Calculated properties

LuIn3Al4O12 (R3)
functional: mBJ
electron effective mass m*: 0.40 m_0

monoclinic Sn2GeZnO4 (Pm)
functional: r2SCAN+rVV10
electron effective mass m*: 0.55 m_0

rhombohedral LuGaAl2O6 (R3)
functional: DFT (PBEsol)
electron effective mass m*: 0.37 m_0

monoclinic Sb4S3Se3 (P2/m), ultrathin sheet, 3L
functional: DFT-LDA
remark: doubtful: the gap is so narrow that the bands may be inverted
electron effective mass m*: 0.13 m_0

SnGe2Se2Te (P3m1)
functional: optB88-vdW
electron effective mass m*: 0.29 m_0

PdSeO3 (P21/m), sheet, 1 layer
functional: rev-vdW-DF2
remark: doubtful
electron effective mass m*: 2.00 m_0

Rb2PtI6 (Fm-3m)
functional: DFT (PBE)
electron effective mass m*: 0.40 m_0

orthorhombic CdMg2ZnO4 (Amm2)
functional: DFT (PBEsol)
electron effective mass m*: 0.25 m_0

TaVMoO8, sheet
functional: DFT (r2SCAN)
electron effective mass m*: 1.19 m_0

HfZrSe4 (P21/m), sheet, 1 layer
functional: PBE+D3(BJ)
remark: doubtful
electron effective mass m*: 0.35 m_0

tetragonal Sn3GeO4 (I4mm), ultrathin sheet, number of layers: 1
functional: rev-vdW-DF2
electron effective mass m*: 0.45 m_0

Cd2Zn4S3TeSe2 (Cm)
functional: DFT (PBE)
electron effective mass m*: 0.10 m_0

monoclinic MgZn3Si4O12 (C2)
functional: DFT (PBEsol)
electron effective mass m*: 0.42 m_0

rhombohedral InAlSe3 (R3c)
functional: DFT (PBEsol)
remark: doubtful: the gap is so narrow that the bands may be inverted
electron effective mass m*: 0.05 m_0

monoclinic HfSn2S6 (C2/m)
functional: PBE+D3(BJ)
remark: doubtful
electron effective mass m*: 0.68 m_0

monoclinic Y2Lu2S3O3 (C2)
functional: DFT (PBE)
remark: doubtful
electron effective mass m*: 1.61 m_0

rhombohedral YAlO3 (R32)
functional: DFT (PBEsol)
electron effective mass m*: 0.48 m_0

trigonal Mg3SiGe2N6 (P31m)
functional: RPBE
electron effective mass m*: 0.15 m_0

beta-GaS, ultrathin sheet, number of layers: 1
functional: PBEsol+D3
electron effective mass m*: 0.50 m_0

BiSb3Te6 (Cm), sheet, 3 layers
functional: PBE+D3
electron effective mass m*: 0.09 m_0

MgGeBr6 (R3), sheet, 1 layer
functional: PBEsol+D3(BJ)
remark: doubtful
electron effective mass m*: 1.82 m_0

Cu2ZnZrS4 (I-42m)
functional: DFT (PBE)
remark: doubtful
electron effective mass m*: 0.73 m_0

RhCuF8 (Imm2)
functional: r2SCAN+rVV10
remark: doubtful: the gap is so narrow that the bands may be inverted
electron effective mass m*: 5.31 m_0

tetragonal Al2AsSb (P-4m2)
functional: r2SCAN+D3(BJ)
electron effective mass m*: 0.19 m_0

tetragonal Ba2CaPbTi4O12 (I4mm)
functional: DFT (r2SCAN)
remark: doubtful
electron effective mass m*: 0.69 m_0

Rb4HCl3 (P4/mmm)
functional: DFT (PBE)
electron effective mass m*: 0.51 m_0

orthorhombic Ga5P4Sb (Imm2)
functional: GLLB-SC
electron effective mass m*: 0.09 m_0

monoclinic GeHfSiN4 (P21/m)
functional: DFT (PBEsol)
electron effective mass m*: 0.61 m_0

monoclinic InGaSc2O6 (Cm)
functional: mBJ
electron effective mass m*: 0.54 m_0

Mg3AlBS6 (Pmn21)
functional: PBE+D3(BJ)
remark: doubtful
electron effective mass m*: 1.56 m_0

monoclinic HfSn4S10 (C2/m)
functional: DFT-LDA
remark: doubtful
electron effective mass m*: 0.65 m_0

monoclinic WMoO6 (Pm)
functional: DFT (PBE)
remark: doubtful
electron effective mass m*: 0.75 m_0